Calculated properties

| Compound | Symmetry | Case | Method | Lattice thermal conductivity along the c axis at 300 K (BTE, HSE06) [W/(m·K)] |
|---|---|---|---|---|
| ScAl(BO3)2 | R-3 | temperature: 300, grain: 20 | HSE06 | 18.97 |